Compound; Symmetry; Method; Calculated lowest direct bandgap [eV]
ordered AlAs0.25Sb0.75; Cm; GGA-PBEsol; 0.759